Simulation summary

r2SCAN meta-GGA predicts that the 10 non-hydroxyl O atoms (those within 4 Å of the defect) at interstitial H (charge +1; as a hydroxyl; nearest metals Ga at 2.4 Å, Ga at 2.5 Å, Zn at 2.9 Å, Zn at 3.1 Å and Ga at 3.2 Å) in low-density a-InGaZnO<sub>4</sub> model with ρ = 5.24 g·cm⁻³ (remark: not checked against measurements; a learned potential made the glass; without the cell's charged background, about 0.2 eV higher per unit of positive charge) has an initial-state ⟨E<sub>B</sub>(defect) − E<sub>B</sub>(no defect)⟩ for the O 1s level of the same atoms of 0.06 eV.